Calculated properties

r2SCAN meta-GGA predicts that an O atom (bonded to 1 In and 2 Ga at 1.85 to 2.22 Å) in In-Ga-Zn oxide (amorphous, 3:1:2 metal atomic ratio) (quenched sample no. 1, free of defects) (remark: such values missed their lab check; a learned potential made the glass) has a ¹⁷O quadrupolar coupling constant C_Q of 6.12 MHz and an asymmetry parameter of the nuclear quadrupole interaction of 0.54.
r2SCAN meta-GGA predicts that cleavage along a (111) plane doped with Sc at Cu sites in copper (space group Fm-3m) (Sc areal density 4.52 nm⁻², i.e. 1 per 4 in-plane primitive cells, uncharged cell, interlayer spacing 2.06 Å at the cut) has a tensile stress across the cleavage plane when rigidly opened by 2.2 Å of 3.74 GPa.
PBEsol ΔSCF on r2SCAN+rVV10 geometries gives a surface Hf atom (bonded to 6 O, and to O of the adsorbate; 1.6 Å below the adsorbate-free surface's top heavy atom) beside the adsorbed product of the step O-Hf(C5H5)(NMe2)2* + H2O → O-Hf(C5H5)(NMe2)(OH)* + HNMe2 (earlier: HfCp(NMe2)3 binds at O-H and loses NMe2 as HNMe2) on hydroxylated (-111) face of monoclinic-phase HfO2 bearing 2.3 terminal and 2.3 bridging OH groups per square nanometer (adsorption density 0.76 nm⁻²) (remark: its lab check passed, but had no case like this; its calibration, in a metal, may not carry over; the product may have lower forms; less sure for a transition metal in a compound) a Hf 4f7/2 core-level binding energy (CLBE, from the surface's pre-adsorption vacuum level, aligned to one measured peak) of 21.13 eV.
rev-vdW-DF2//r2SCAN+rVV10 gives the ligand transfer F* + HCl → Cl* + HF, which hands Cl to a top In atom (originally bonded to 3 O and 3 F) on fluorinated bixbyite In2O3(111) with 3.4 F/nm² (A = 1.78 nm² per surface cell) (remark: not checked against measurements) a ΔE_ads before reaction (negative if bound) of -0.17 eV, a ΔE_rxn (separated reactants → separated products) of -0.37 eV, an energy of the adsorbed products relative to the separated reactants, before desorption of -1.28 eV and an E_des(product) of 0.91 eV.
r2SCAN meta-GGA predicts that a freestanding nanowire (growth direction [111], diameter 0.81 nm) of AlIr (space group Pm-3m) (20 atoms/cell, cell formula Al10Ir10, 300 K, I ∥ wire axis) (remark: not checked against measurements; very sensitive to the Fermi level) has a ballistic-limit conductance (chemical potential shift Δμ = -0.2 eV) of 4.03 G₀, a ballistic-limit conductance (chemical potential shift Δμ = -0.1 eV) of 4.24 G₀, a ballistic-limit conductance (chemical potential shift Δμ = +0.1 eV) of 3.54 G₀ and a ballistic-limit conductance (chemical potential shift Δμ = +0.2 eV) of 1.77 G₀.
ωB97X-D3(BJ) predicts that the gas-phase oxidative addition of CH4 to RhCl(CO)2 to form RhH(CH3)Cl(CO)2 has a r(C···H) in the product (cleaved bond) of 2.46 Å, a BO_Mayer(C–H) of the broken bond in the product of 0.04, a Rh-C distance in the product (new bond) of 2.05 Å, a Mayer bond order of the product's new rhodium–carbon bond of 0.90, a Rh-H distance in the product (new bond) of 1.50 Å and a Mayer bond order of the product's new rhodium–hydrogen bond of 0.93.
HSE06 on r2SCAN+rVV10 geometries predicts that O-deficient, Ga-doped monoclinic Hf0.5Zr0.5O2 (P21/c), 6.25% of cation sites holding Ga and 1.56% of O sites empty for charge neutrality (film constrained in plane to the (001) net of the polar phase, biaxially strained by 0%, own lowest-energy orientation, alloy modeled by one Hf15Zr15Ga2O63 SQS) (remark: not checked against measurements) has a top of the occupied states relative to that of the polar orthorhombic Pca2_1 film, anion-aligned of -0.07 eV and a ΔE_CBM vs polar Pca21 film (anion alignment) of 0.21 eV.
DLPNO-CCSD(T)/CBS//B3LYP-D4 plus ωB97M-V/SMD solvation gives the aqueous reaction H2O2 + GeHF(SiH3)2 → H2O + GeF(OH)(SiH3)2 (undissociated molecules at 1 mol/L in pure water, no explicit solvent) (remark: checked against only a few measurements) a reaction free energy at 25 °C of -382.2 kJ/mol.
transition-state theory on HSE06-D3(BJ)//r2SCAN+rVV10 predicts that the reaction Ge2H6(g) → Ge2H5* + H* (dissociative adsorption) at two neighbouring rebonded atoms at a step's foot (bare Si and bare Si) on rebonded SB steps on clean Si(001)-(2×1) (lateral cell area of 4.73 nm²) (remark: r2SCAN+rVV10 missed its lab check on barriers; other bonds change too; the steps were kept buckled, though a level form with spins is lower in some methods) has a log₁₀ of the first-order rate constant for reaction from the adsorbed state, in s⁻¹, at 400 °C of 10.7, a log₁₀ of the first-order rate constant for reaction from the adsorbed state, in s⁻¹, at 600 °C of 11.0, a log₁₀ of the first-order rate constant for reaction from the adsorbed state, in s⁻¹, at 800 °C of 11.3 and a log₁₀ of the first-order rate constant for reaction from the adsorbed state, in s⁻¹, at 1000 °C of 11.4.
LAK on r2SCAN geometries predicts that an H atom (neighbours Ga at 1.73 Å (which has 3 O), Zn at 1.73 Å (3 O), Zn at 1.96 Å (3 O); nearest O at 2.75 and 2.84 Å) at an O vacancy holding two H (charge 0; as two H on metals; the missing O was bonded to 1 Ga and 2 Zn; nearest metals Zn at 1.8 Å, Zn at 1.9 Å, Ga at 2.4 Å, Zn at 3.3 Å and Ga at 3.3 Å) in In-Ga-Zn oxide (amorphous, 1:1:4 metal atomic ratio) (remark: such values missed their lab check, which had only other elements; a learned potential made the glass) has a nuclear quadrupole coupling constant C_Q of ²H of -0.045 MHz and an asymmetry parameter of the nuclear quadrupole interaction of 0.59.
HSE06 hybrid DFT gives a regular Si atom (as a self-trapping site) near the interface of HfO2/SiO2 on Si(001) (0.9 Å into the amorphous SiO2 from interface 3, the second interface of SiO2 with HfO2, at a site bonded to 4 O, Fermi level at the VBM of Si) (remark: one site in one model; not checked against measurements) a formation energy from the neutral site as built, charge 0 of 0.00 eV.
PBEsol ΔSCF on r2SCAN geometries predicts that a gallium–oxygen defect pair (Ga_Al–O_i) in corundum (alumina) (charge -2, atom: Al with 7 O at 1.83 to 2.36 Å, 1.9 Å from the defect) (remark: such values missed their lab check, which had only other elements) has an Al 2p BE shift vs. pristine crystal of -0.61 eV.
PBE0-D3(BJ) gives gaseous Zn(allyl)Cl a dipole moment μ of 2.25 D, a HOMO level of -6.99 eV, a calculated H-L gap of 6.10 eV, a zero-point vibrational correction of 186.5 kJ/mol, an entropy at 298 K and standard pressure of 356 J/(mol K) and a wavenumber of the strongest IR-active mode in the harmonic approximation of 926 1/cm.
ωB97X-D3(BJ) predicts that gaseous ZnCl(hfac)⁻ (doublet, anion of: chloro(hexafluoroacetylacetonato)zinc) has a ZPE of 1.801 eV.
r2SCAN with HSE06 band edges predicts that interstitial molybdenum in cubic gallium arsenide (remark: a lower state may be missing; spin-orbit coupling matters here, and is left out; less sure for a partly filled d or f shell) has a (+/2+) level relative to the valence band maximum of 0.33 eV, a (+/2+) level's depth below the conduction band minimum of 1.03 eV, a (0/+) level relative to the valence band maximum of 0.76 eV and a donor ionization energy (0/+) of 0.59 eV.
r2SCAN meta-GGA gives a free-standing 1.89 nm thick (111) film of Al3Sc (space group Pm-3m) (8 atomic layers, 300 K, current along [1-21]) (remark: not checked against measurements) a Sharvin conductance per unit width with EF shifted by -0.2 eV of 10.8 G₀/nm, a Sharvin conductance per unit width with EF shifted by -0.1 eV of 10.8 G₀/nm, a Sharvin conductance per unit width with EF shifted by +0.1 eV of 8.41 G₀/nm and a Sharvin conductance per unit width with EF shifted by +0.2 eV of 8.92 G₀/nm.
r2SCAN-D4//ωB97X-D3(BJ) gives the gas-phase dissociative electron attachment e⁻ + CoCl2(NH2) → CoCl(NH2) + Cl⁻ (remark: not checked against measurements; an electronic state is unsure) a thermochemical reaction threshold ΔE(0 K) of -0.71 eV.
transition-state theory with Eckart tunneling on CCSD(T)//ωB97X-D3(BJ) predicts that the gas-phase silylation SiHCl3 + SiH2Cl2 → SiHCl2SiHCl2 + HCl (remark: not checked against measurements) has a log₁₀[k∞(100 °C)/(cm³ molec⁻¹ s⁻¹)] of -52.5, a log₁₀[k∞(200 °C)/(cm³ molec⁻¹ s⁻¹)] of -44.4, a log₁₀[k∞(300 °C)/(cm³ molec⁻¹ s⁻¹)] of -39.2 and a log₁₀[k∞(400 °C)/(cm³ molec⁻¹ s⁻¹)] of -35.4.
DFT (PBEsol) gives the hcp Ru (11-23)[1-100] symmetrical tilt grain boundary containing Co (occupying Ru lattice sites, 1.21 solutes per nm²) (remark: the functionals differ on the solute's moment) a magnetic moment of the Co solute of 0.76 μB.
ωB97M-V//r2SCAN+rVV10 predicts that AlMe3 adsorbed on bare β-Ga2O3(010) (coverage 0.73 per nm², intact) (remark: not checked against measurements; partly dissociated, with a bond stretched by over 18%; the surface is metastable, as it has a lower form; at best metastable, as a reacted form is lower in r2SCAN+rVV10) has an energy of adsorption from one-half of an isolated hexamethyldialuminum molecule of -2.24 eV.
ωB97M-V//ωB97X-D3(BJ) predicts that gaseous ZrCl3(NMe2) (name: trichloro(dimethylamido)zirconium) has a contribution of nitrogen 2p atomic orbitals to the molecular orbital that loses an electron on vertical ionization of 62 %, a contribution of hydrogen 1s atomic orbitals to the molecular orbital that loses an electron on vertical ionization of 16 %, a contribution of zirconium 4d atomic orbitals to the molecular orbital that loses an electron on vertical ionization of 9 %, a contribution of chlorine 3p atomic orbitals to the molecular orbital that loses an electron on vertical ionization of 7 %, a contribution of carbon 2p atomic orbitals to the molecular orbital that loses an electron on vertical ionization of 4 % and an rms radius of the orbital vacated by ionization without geometry relaxation of 1.7 Å.
scalar-relativistic LDA predicts that the isolated neutral Ti–Rb diatomic system (pair energy minus the sum of the isolated-atom energies, lowest state found) (remark: not checked against measurements) has a pair potential V(r) at r = 1.2 Å of 56.38 eV, a pair potential V(r) at r = 1.3 Å of 37.83 eV, a pair potential V(r) at r = 1.4 Å of 25.23 eV, a pair potential V(r) at r = 1.5 Å of 16.70 eV, a pair potential V(r) at r = 1.6 Å of 10.92 eV and a pair potential V(r) at r = 1.8 Å of 4.371 eV.
r2SCAN with semicore states gives a Ga atom (bonded to 4 O at 1.79 to 1.91 Å) in indium gallium oxide (amorphous, 3 In per 1 Ga) (quenched sample no. 2, free of defects) (remark: such values missed their lab check; a learned potential made the glass) a C_Q (e²qQ/h) of ⁷¹Ga of 16.3 MHz.
HSE06 hybrid DFT predicts that a Si dangling bond (backed by three Si) near the interface of Al2O3 on Si(001) (0.9 Å into the Si from interface 1, the upper (001) face of Si against Al2O3) (remark: one site in one model) has a total spin moment in charge state -1 of 0.00 μB, a d(Si–Si), shortest bond of the Si atom, q = -1 of 2.315 Å and an intrinsic atomic orbital (IAO) partial charge of Si in charge state -1 of -0.22 e.
r2SCAN meta-GGA predicts that the 30-degree Shockley partial in zinc selenide (space group F-43m) (Burgers vector 1/6⟨112⟩, line along ⟨110⟩, glide plane (111), core structure: glide set, unreconstructed, dipole array with cores 19 Å apart) (remark: not checked against measurements) has a smallest bond angle in the zinc-core dislocation structure of 94 deg, a θ_max at the Zn core of 125 deg, a minimum relative change in atomic Voronoi volume at the Zn core, relative to bulk of -2.3 % and a max[(V_Voronoi − V_bulk)/V_bulk] over atoms at the Zn core of 14.6 %.
transition-state theory on CCSD(T)//PBE0-D3(BJ) predicts that the gas-phase reaction Zr(NEt2)(OMe)3 → Zr(NHEt)(OMe)3 + C2H4 (remark: not checked against measurements) has a log10(k∞/s⁻¹) at 200 °C of -17.1, a log10(k∞/s⁻¹) at 300 °C of -11.8 and a log10(k∞/s⁻¹) at 400 °C of -8.0.
rev-vdW-DF2//r2SCAN+rVV10 gives tricarbonyl(trimethylenemethane)ruthenium adsorbed on a full inhibitor layer of acetic acid (bound by AcOH + OH* → C2H3O2* + H2O; 3.4 per nm²), less one molecule per cell, on a-SiO2 slab with 4.1 surface OH per nm² (slab cell with a surface area of 1.45 nm²) (remark: not checked against measurements; one patch of a glass that a learned potential made; the slab has a lower form) an adsorption energy for molecular (undissociated) adsorption, negative if favourable of -0.53 eV.
optB88-vdW//rev-vdW-DF2 predicts that the (213) surface of Pt2Si (space group I4/mmm) (outer planes as cut: Pt/Pt/Si/Pt at depths of 0.0/0.7/1.0/1.3 Å, axes: 4.0 × 4.0 × 6.0 Å) (remark: not checked against measurements) has a surface energy (at mid-range chemical potentials) of 1.92 J m⁻².
ωB97M-V//ωB97X-D3(BJ) predicts that the gas-phase dissociative electron attachment e⁻ + CH2FCH=CH2 → CH2FCCH2⁻ (as loosely held pieces) + H (parent molecule: 3-fluoropropene) (remark: not checked against measurements) has a thermochemical reaction threshold ΔE(0 K) of 2.48 eV.
r2SCAN-D4//ωB97X-D3(BJ) gives the electron-induced fragmentation of gas-phase InH into H⁺, a neutral indium atom and 2 outgoing electrons (remark: not checked against measurements) a thermochemical reaction threshold ΔE(0 K) of 16.02 eV.
r2SCAN meta-GGA gives amorphous InGaZnO4 (remark: a learned potential made the glass) a percentage of 4-coordinated In of 3 %, a percentage of 5-coordinated In of 47 %, a percentage of 6-coordinated In of 49 % and a percentage of 7-coordinated In of 1 %.
DFT (PBEsol) gives diffusion of the Al vacancy along the coincidence interface of RhAl(110) with O-terminated α-quartz SiO2(0001) (10:6 supercell match, relative rotation 0°, with the strain (0.9% and -1.1%) applied to SiO2) (remark: the same calculation in r2SCAN missed its lab check; an idealized interface; metastable, as the host can rebuild around the defect) a ΔE_seg (reference: same defect in bulk RhAl, negative = segregation favored) of 1.14 eV.